Calculated properties

1. Ge-I, S_{Ge}–Bi_{Ge} center, at the measured lattice, charge 0, spin 1/2, about Cs symmetry, nucleus: Ge with 4 Ge at 2.45 Å, 4.0 Å from the atom with the most spin, mean of 2 alike: r2SCAN on HSE06 geometries (remark: this charge is never the stable one; sensitive to the k-mesh; the isotropic part lacks core polarization) a_iso(⁷³Ge) -25.5 MHz, ⁷³Ge axial hyperfine parameter b (defined by A∥ = a + 2b) -1.82 MHz